Q: What does HSE06-D3(BJ) on r²SCAN+rVV10 geometries give for an antiparallel bilayer of MgCl2 on PtS2 in AbC BaC stacking (sites lettered from the bottom, anions in capitals, strained to a common lattice) (remark: not checked against measurements)?
A: The out-of-plane potential difference (top minus bottom, in vacuum) is 109.8 mV.

Q: What does ωB97M-V//ωB97X-D3(BJ) give for gaseous Co(NO) (name: nitrosylcobalt) (remark: a ground state's spin is unsure; spin-contaminated; lacks the spin-orbit correction)?
A: The ΔE for cation relaxation from the neutral equilibrium structure is -0.28 eV and the anion energy change on optimisation from the neutral molecule's geometry is -0.11 eV.

Task: estimate the r²SCAN + defect scattering theory result for a vacancy–O defect pair (V_Hf–O_i) in orthorhombic hafnium disilicide in Cmcm, orthorhombic (remark: not checked against measurements; another form may be the real one; another form has nearly the same energy).
Answer: orientationally averaged specific residual resistivity (dilute limit) 78.7 μΩ cm per at.%, specific residual resistivity along the a axis (dilute limit) 58.2 μΩ cm per at.%, dilute-limit defect resistivity per at.% for current along b 132 μΩ cm per at.% and out-of-plane (c-axis) residual resistivity per at.%, dilute limit 46.3 μΩ cm per at.%

Q: What does ωB97M-V//r²SCAN+rVV10 give for the reaction Hf* + 4 F* + 4 H2(g) → Hf vacancy + HfH4(g) + 4 HF(g) at a top Hf atom (originally bonded to 6 F) on (-111) facet of HfF4 (1.78 nm² cell) (remark: r2SCAN+rVV10 missed its lab check on which materials etch)?
A: The overall reaction energy per atom removed is 11.96 eV.

Task: estimate the r²SCAN+rVV10 result for a supported Mn_4 cluster on the θ-TaN(0001) surface with a complete NH layer in the next N positions (unreacted with the surface) (remark: this method missed its lab check; rests on an intact structure that is metastable against reacting with the surface; the program warned about an electronic state; the slab's magnetism may be an artefact; an idealized termination).
Answer: heaped or upright minus flat-lying energy difference 1.17 eV

Q: What does r²SCAN give for a Mn dopant on a C site in hexagonal titanium carbosilicide in P6_3/mmc, hexagonal (remark: not checked against measurements)?
A: The heat of solution of manganese (references: bulk Mn, diamond-phase carbon) is 5.76 eV.

Task: estimate the r²SCAN+rVV10//rev-vdW-DF2 result for RhF6 adsorbed on Si-terminated RhSi(011) (MnP type, axes b < a < c) carrying 7.6 preadsorbed I per nm² (1.58 nm² cell) (remark: the same calculation in rev-vdW-DF2 missed its lab check on clean surfaces; the layer rearranges into a higher form than its reference, and a lower one may exist; it may split as it lands).
Answer: coverage-induced change in adsorption energy from the clean surface (positive if weaker) 2.13 eV

Task: estimate the harmonic transition-state theory on RPBE//rev-vdW-DF2 result for the elementary step SiCl2SiCl3* → SiCl3* + SiCl2* over (Ni,Si)-terminated NiSi(010) indexed with b < a < c (remark: the saddle has no imaginary mode on a rigid slab).
Answer: base-10 logarithm of the forward reaction rate constant in s⁻¹ at 200 °C 7.6, base-10 logarithm of the forward reaction rate constant in s⁻¹ at 300 °C 8.5, base-10 logarithm of the forward reaction rate constant in s⁻¹ at 400 °C 9.1 and log10 of the reverse rate constant in s⁻¹ at 300 °C, per site at unit coverages -0.9